{"formula": "interface between Pt(111) and LaGaO3(010)", "xc": "r²SCAN+rVV10 with HSE06 band edges", "electron barrier [eV]": 3.26}
{"formula": "R-3 MgPdF6(01-12) on R-3c LaAlO3(10-11), fit 2", "xc": "r²SCAN+rVV10", "work of separation [J/m²]": 1.32, "shortest distance across [Å]": 1.86, "interface dipole [eV]": 2.51}